Simulation summary

Sn3Sc3Sr2BaH3 (R32, rhombohedral) / rSCAN (remark: doubtful: it includes the strain energy of another functional's geometry) / formation energy -0.6 eV atom⁻¹
Mo3V (Cmcm) / MACE-MPA-0 (machine-learned potential) / formation energy -0.1 eV atom⁻¹
Ga2Se3 (Cm, monoclinic) / HSE06 hybrid DFT / formation energy -0.7 eV atom⁻¹; vs measured: Ga2Se3 (phase not stated): formation enthalpy = -406 kJ/mol
Fe4Y4BC3 (I4mm, tetragonal) / DFT-LDA (remark: doubtful: it includes the strain energy of another functional's geometry) / formation energy -0.3 eV atom⁻¹
Ca2ReNi2 (C2/m) / PET-OMat-S (machine-learned potential) / formation energy 0.1 eV atom⁻¹
Na5PS (P4/mmm, tetragonal) / SCAN / formation energy -0.8 eV atom⁻¹
Li2KSbSe2S2 (Fmm2, orthorhombic) / mBEEF / formation energy -1.0 eV atom⁻¹
SnLiAs (R-3m, rhombohedral) / DFT (PBEsol) / formation energy -0.4 eV atom⁻¹
BiIn2SbO8 (Immm, orthorhombic) / HSE06 hybrid DFT / formation energy -1.4 eV atom⁻¹
Rb2InH5 (I4mm) / RPA@r2SCAN (remark: doubtful: it includes the strain energy of another functional's geometry) / formation energy -0.1 eV atom⁻¹
MgNaBN2 (I-4m2, tetragonal) / r2SCAN meta-GGA / formation energy -0.8 eV atom⁻¹
V2W2CN3 (Pm, monoclinic) / DFT-LDA (remark: doubtful: it includes the strain energy of another functional's geometry) / formation energy -0.7 eV atom⁻¹
Ni6ZrHf2Mg3 (Immm, orthorhombic) / DFT (PBEsol) / formation energy -0.3 eV atom⁻¹
ThMgBr6 (P-31m, trigonal) / BEEF-vdW / formation energy -1.8 eV atom⁻¹
TaLaCa2O6 (R-3, rhombohedral) / MS0 / formation energy -3.3 eV atom⁻¹
CaCdSn2O6 (Imm2) / SevenNet-0+D3(BJ) (machine-learned potential) / formation energy -2.0 eV atom⁻¹
ordered Ba0.5Sr0.25Ca0.25 (F-43m, cubic) / rMS-RPBEl / formation energy 0.0 eV atom⁻¹
Al3BSb2As2 (Amm2, orthorhombic) / DFT-LDA / formation energy 0.0 eV atom⁻¹
RhMoV2 (P4/mmm, tetragonal) / DFT (PBEsol) / formation energy -0.2 eV atom⁻¹
SnZrCa2N4 (P2/m, monoclinic) / MACE-MPA-0 (machine-learned potential) / formation energy -1.0 eV atom⁻¹
WRuCoNi (Pmmm) / OFR2 (remark: doubtful: it includes the strain energy of another functional's geometry) / formation energy 0.0 eV atom⁻¹
ordered Mg0.25Hg0.5Zn0.25Te (Pmm2, orthorhombic) / r2SCAN meta-GGA / formation energy -0.5 eV atom⁻¹
As4Te5 (P21/m, monoclinic) / rVV10 / formation energy 0.1 eV atom⁻¹
CuRuTi (I4mm, tetragonal) / r2SCAN-L / formation energy -0.3 eV atom⁻¹
Zr2Hf (I4/mmm, tetragonal) / vdW-DF2 / formation energy 0.0 eV atom⁻¹
ordered Sr0.5Ca0.5Br (R-3m, rhombohedral) / r2SCAN+D3(BJ) (remark: doubtful: it includes the strain energy of another functional's geometry) / formation energy -1.7 eV atom⁻¹
Ga2ScLa (P4/mmm, tetragonal) / r2SCAN meta-GGA / formation energy -0.6 eV atom⁻¹
Al4Ni3Pt (Im-3m, cubic) / r2SCAN meta-GGA / formation energy -0.7 eV atom⁻¹
ordered MgZr0.5Ti0.5N2 (P2/m, monoclinic) / PET-MAD-S 1.6 (machine-learned potential) / formation energy -1.6 eV atom⁻¹
ZnPb3Se4 (Amm2, orthorhombic) / PET-OMat-S (machine-learned potential) / formation energy -0.5 eV atom⁻¹
MgPb2S3 (P-3m1, trigonal) / PET-OMat-S (machine-learned potential) / formation energy -0.8 eV atom⁻¹
RuSi2 (I4/mcm, tetragonal) / HSE06 hybrid DFT / formation energy -0.4 eV atom⁻¹; vs measured: RuSi2 (phase not stated): formation enthalpy = -0.231 eV/atom (298 K)